PdSe in Fm-3m
functional: GGA-PBEsol
remark: doubtful: it includes the strain energy of another functional's geometry
relative energy vs. the P42/m polymorph: 87.30 meV per atom

PtSe in P6₃/mmc
functional: vdW-DF-cx
remark: doubtful: it includes the strain energy of another functional's geometry
relative energy vs. the P42/m polymorph: 203.7 meV per atom